With vdW-DF3-opt2, we obtain for Sn substituting for In (site 1 of 4) in In4Te2SeS (R3m) (1 in 16) (remark: doubtful: it includes the strain energy of another functional's geometry) a substitutional energy of 0.85 eV.
With PET-OMat-S (machine-learned potential), we obtain for a P atom occupying a Te lattice site (P_Te) (site 5 of 5) in Cd4Hg2SeTe5 (P3m1) (on 1 of 15 sublattice sites) a substitutional energy of 0.97 eV.
With r2SCAN+SOC, we obtain for a Hg atom occupying an Al lattice site (Hg_Al) in AlBa2 (I4/mmm) (on 1 of 9 sublattice sites) (remark: doubtful) a substitutional energy of -1.20 eV.
With r2SCAN+rVV10, we obtain for a Co atom occupying a Mn lattice site (Co_Mn) in Mn2Pd4SbSn (R-3m) (on 1 of 8 sublattice sites) a substitutional energy of 1.37 eV.
Calculations on a Bi atom occupying a Ge lattice site (Bi_Ge) (site 7 of 7) in Ge7Si6Sn (Cm) (on 1 of 21 sublattice sites) with PBEsol (remark: doubtful) yield a substitutional energy of 1.44 eV.
Calculations on a Ga atom occupying a B lattice site (Ga_B) in BCa2Ir (R3m) (on 1 of 13 sublattice sites) with WC (remark: doubtful: it includes the strain energy of another functional's geometry) yield a substitutional energy of -0.60 eV.
Calculations on an In atom occupying a Zn lattice site (In_Zn) (5-fold site) in Ca2Pt4SnZn3 (P-4m2) (on 1 of 12 sublattice sites) with r2SCAN yield a substitutional energy of 0.11 eV.
Calculations on a vanadium atom occupying a Ta lattice site in Re3S4TaTe4 (R3m) (on 1 of 4 sublattice sites) with PET-OMAD-S (machine-learned potential) yield a substitutional energy of -0.13 eV.